Computed values

With r2SCAN+rVV10, we obtain for polar Pca2₁ orthorhombic ZrO2 (in-plane lattice fixed to the polar phase's (011) plane at -3% biaxial strain, most stable orientation of this phase) a mean net Bader charge of Zr of 2.69 e and a mean net Bader charge of O of -1.34 e.